DFT results

compound	space group	system	functional	strain along the (001) plane normal [%]
Fe3C2	I4/mmm, #139	+0.5% (001) biaxial strain	PBE	-0.277